{"formula": "As2Se3 in non-crystalline form", "case": "reaction As-Se + HCl → As-Cl + H-Se of one molecule with one As-Se bond, molecular precursor state at one 105° As–Se–As bridge selected for a low transition state, bond to be broken 2.42 Å, 3 Se on the attacked As, 2 As on the leaving Se", "xc": "r2SCAN+rVV10", "remark": "a learned potential made the glass", "As···Se separation of the attacked centre and the leaving atom [Å]": 2.43, "distance between the attacked As and the Cl of the molecule [Å]": 3.23, "Cl–H distance (Cl from the molecule, H the transferred atom) [Å]": 1.36, "distance between the leaving Se and the transferred H [Å]": 4.80}